Calculated properties

Task: estimate the r2SCAN with HSE06's shift result for a-Ge-Te-As-Se (24 at.% Te, 17 at.% As and 13 at.% Se, balance Ge) (remark: a learned potential made the glass; this method failed a lab check: Tauc gap, between like materials).
Answer: calculated Tauc gap 0.486 eV

Task: estimate the r2SCAN with HSE06's shift result for a-Ge<sub>2</sub>Se<sub>3</sub> (remark: a learned potential made the glass).
Answer: refractive index at a wavelength of 1550 nm 2.819